Calculated properties

Crystal & Case & Theory & Refractive index at 532 nm on HSE06's bands & Birefringence at 532 nm on HSE06's bands \\
\hline
thoreaulite (SnTa2O6) & wavelength: 532 & HSE06 & 2.34 & 0.169 \\